Calculated properties

r2SCAN+U gives Sr7GdMn8Se8O48 (P1, #1) (remark: the magnetic order is undecided) a net magnetization of 0.11 Bohr magnetons per atom.
r²SCAN predicts that the TlTaF6(11-20) surface (R-3, #148) has an E_ads of H2O (this calculation's functional) of -0.42 eV.
r²SCAN gives the NaLa(CN2)2(101) surface (I422, #97) (remark: may be polar) a surface energy of 0.95 J m-2.
r²SCAN gives Rb2CaCdF6 (I4/m) a ΔEf of -3.22 eV atom⁻¹.